First-principles data

Compound & Space group & Case & Functional & Result & observed \\
\hline
GaHgSe$_{2}$ & I$\bar{4}$2m & - & DFT-PBE & density 6.896 g/cm^3; avg. NN distance r$_{NN}$ 2.628 Å; length of lattice vector a 6.900 Å; c-axis lattice parameter 8.664 Å; avg. 1NN shell distance (Hg site) 3.139 Å & - \\
WTaSe$_{4}$ & P$\bar{6}$m2 & +3% biaxial strain in the (0001) plane & rev-vdW-DF2 & length of lattice vector a 3.477 Å; c-axis lattice parameter 12.83 Å; density 8.413 g/cm^3; avg. NN distance r$_{NN}$ 2.598 Å; shortest Se nearest-neighbour distance 2.583 Å; longest center-to-vertex distance in the Se coordination polyhedron 2.613 Å & unstrained W0.50Ta0.50Se2 (alloy, CdCl2 type, R-3m): density 8.999 g/cm³ (powder, X-ray density) \\
Mn$_{2}$Co$_{3}$Fe$_{5}$ & P4/mmm & - & PET-OMat-S (machine-learned potential) & bulk modulus B$_{0}$ 182 GPa & - \\
Ti2RuFe & P4/mmm & - & DFT-PBEsol & density 7.858 g/cm^3; avg. NN distance r$_{NN}$ 2.576 Å; length of lattice vector a 2.991 Å; c-axis lattice parameter 5.967 Å; average Ti-site bond length (14 nearest neighbors) 2.760 Å & - \\